Simulation summary

* tetragonal Be1 Li2 S4 Sn1 (I-4, no. 82): PBEsol CBM effective mass 0.43 mₑ